Simulation summary

| formula | space group | case | method | remark | result |
|---|---|---|---|---|---|
| potassium platinum hafnium sulfide K2Pt3HfS6 | R-3m | - | Meep, on r²SCAN with the gap of HSE06 | - | extinction ratio of the wire-grid polariser at a wavelength of 193 nm 32.5 dB; TM transmittance of the wire-grid polarizer at 193 nm 26 % |
| lanthanum magnesium nitride La7Mg2N8 | P63/mmc | gap: HSE06, wavelength: 193, period: 100, width: 30, height: 150 | an index that was given by hand | with an index that was given by hand | extinction ratio of the wire-grid polariser at a wavelength of 193 nm 38.3 dB; TM transmittance of the wire-grid polarizer at 193 nm 26 %; n (film, λ = 193 nm) 2.33; imaginary refractive index k of the film at 193 nm 1.32 |
| Ca5MgZn8O2N8 | P63mc | gap: HSE06, wavelength: 193, period: 100, width: 30, height: 170 | Meep, on r²SCAN with the gap of HSE06 | - | extinction ratio of the wire-grid polariser at a wavelength of 193 nm 52.6 dB; TM transmittance of the wire-grid polarizer at 193 nm 23 % |
| GeSb2O5 | Cmc21 | gap: HSE06, wavelength: 193, period: 100, width: 30, height: 150 | an index that was given by hand | with an index that was given by hand | extinction ratio of the wire-grid polariser at a wavelength of 193 nm 40.0 dB; TM transmittance of the wire-grid polarizer at 193 nm 29 %; n (film, λ = 193 nm) 2.16; imaginary refractive index k of the film at 193 nm 1.09 |